Calculated properties

According to RPBE, LiF (Fm-3m) (compare: elements) has a DFT-RPBE band gap energy Eg of 8.55 eV. In experiments on it, the band gap is 13.7 eV (single crystal, direct).
At the RPBE level, tetragonal CsAuBr₃ perovskite (No. 139) (compare: elements) shows a DFT-RPBE band gap energy Eg of 1.18 eV. In experiments on CsAuBr3 (I4/mmm), the band gap is 1.6 eV.
At the RPBE level, GdPtSn intermetallic (No. 216) (compare: structure) shows a DFT-RPBE band gap energy Eg of 0.00 eV.
According to RPBE, KLi₆AsSe₂ (No. 166) (compare: mixture) has a DFT-RPBE band gap energy Eg of 1.77 eV.
At the RPBE level, the strontium cadmium silicide SrCd₂Si₂ (No. 139) (compare: mixture) shows a DFT-RPBE band gap energy Eg of 0.00 eV.
At the RPBE level, K8Li8Cd3S11 (I-4m2) (compare: mixture) shows a DFT-RPBE band gap energy Eg of 1.36 eV.
At the RPBE level, GdTa4C5 (R-3m) (compare: mixture) shows a DFT-RPBE band gap energy Eg of 0.00 eV.
According to RPBE, B20 PdAl (compare: mixture) has a DFT-RPBE band gap energy Eg of 0.00 eV.
According to RPBE, AuTeBr₈ (No. 2) (compare: elements) has a DFT-RPBE band gap energy Eg of 0.81 eV.
At the RPBE level, beryllium aluminate (BeAl₂O₄) (No. 227) (compare: structure) shows a DFT-RPBE band gap energy Eg of 6.25 eV. Experimentally, BeAl2O4 (Pnma) has a band gap of 9.0 eV (approximate value).
At the RPBE level, the lithium osmium tungsten oxide LiOsWO₆ (No. 150) (compare: mixture) shows a DFT-RPBE band gap energy Eg of 0.14 eV.
According to RPBE, CuNiO(PO₄) (No. 12) (compare: mixture) has a DFT-RPBE band gap energy Eg of 0.00 eV.